Calculated properties

Task: estimate the DFT-HSE06 result for tetragonal ordered In₂.₅Ga₀.₅Se₄ (I4̄) (on the lattice of In5GaS8).
Answer: DOS near EF (about ±0.4 eV) 0.162 states/eV per atom